Calculated properties

With GGA-PBEsol, we obtain for Sr2RhGa6 (P-3m1) (remark: without LO-TO splitting) a top zone-centre optical mode of 209 cm-1.
With DFT-LDA, we obtain for germanium on the arsenic site (site 2 of 2) in a sheet of As2O3 (arsenic(III) oxide) (on 1 of 8 sublattice sites) a total magnetization of the cell of 1 Bohr magnetons and a maximum spin magnetic moment on a single atom of 0.192 Bohr magnetons.
Calculations on SnAu2Sb (R-3m) with GGA-PBEsol yield an E_f of -0.1 eV atom⁻¹.
With r2SCAN meta-GGA, we obtain for nitrogen on the carbon site in AgRbC2 (P4/mmm) (on 1 of 16 sublattice sites) a substitution energy of -0.5 eV.
With SevenNet-l3i5 (machine-learned potential), we obtain for the (010) face of AlGa3As2Sb2 (Cm) (thickness t = 8.4 Å) a surface energy per unit area of 0.5 J m-2.
Calculations on MoW2Ge3Si3 (I4mm) with PET-OMAD-S (machine-learned potential) yield a volume per atom of 14 Å3/atom.
With GGA-PBEsol, we obtain for a neutral Al vacancy in Ag6Al (R-3) (28-atom cell) an electronic density of states near the Fermi level (within about 0.4 eV) of 0.288 states/eV per atom.
Calculations on the (11-20) face of TlKO2 (R-3m) (thickness t = 5.2 Å) with DFT-LDA yield an electron affinity of 3.4 eV.
Calculations on Al3ZnScHf (R3m) with LAK (remark: doubtful: it includes the strain energy of another functional's geometry) yield an enthalpy of mixing ΔH_mix from the R-3m end members Sc2ZnAl3 and Hf2ZnAl3 of 22.23 meV per atom.
Calculations on MnIr2Co (P4/mmm) with r2SCAN meta-GGA yield an electronic density of states near the Fermi level (within about 0.4 eV) of 0.985 states/eV per atom, a spin polarisation of the electronic states near the Fermi level of 13.70 % and a maximum spin magnetic moment on a single atom of 3.368 Bohr magnetons.
With r2SCAN meta-GGA, we obtain for a neutral missing indium atom (5-fold site) in In3MgBa (I4mm) (25-site supercell) an electronic density of states near the Fermi level (within about 0.4 eV) of 0.415 states/eV per atom.
Calculations on the (10-10) surface of KSrSb (P63/mmc) (5.0 Å film) with r2SCAN+D3(BJ)-ATM+SOC (remark: doubtful: the gap is so narrow that the bands may be crossed or inverted) yield a calculated lowest direct bandgap of 0.146 eV.